Computed values

Crystal; Space group; Functional; Elastic constant (C44) [GPa]; Elastic constant (C55) [GPa]; Elastic constant (C66) [GPa]; Elastic constant (C15) [GPa]; Elastic constant (C25) [GPa]; Elastic constant (C35) [GPa]
GaBi; P21/m; r²SCAN+rVV10; 0.6; 8.5; 1.7; 0.0; 0.1; 0.1